Simulation summary

| crystal | system | theory | remark | result |
|---|---|---|---|---|
| isolated neutral H–Cd diatomic system | lowest-energy state found, with respect to the isolated atoms | scalar-relativistic MP2 | not checked against measurements | interaction energy at a separation of 0.6 Å 61.69 eV; interaction energy at a separation of 0.7 Å 36.17 eV; interaction energy at a separation of 0.8 Å 21.90 eV; interaction energy at a separation of 0.9 Å 13.37 eV; interaction energy at a separation of 1 Å 8.043 eV; interaction energy at a separation of 1.1 Å 4.645 eV |
| isolated neutral Ta–W diatomic system | lowest-energy state found, with respect to the isolated atoms | scalar-relativistic ωB97M-V | not checked against measurements; lacks spin-orbit coupling, which matters here | interaction energy at a separation of 1.1 Å 153.7 eV; interaction energy at a separation of 1.2 Å 91.19 eV; interaction energy at a separation of 1.3 Å 53.18 eV; interaction energy at a separation of 1.4 Å 29.91 eV; interaction energy at a separation of 1.5 Å 15.82 eV; interaction energy at a separation of 1.6 Å 7.553 eV |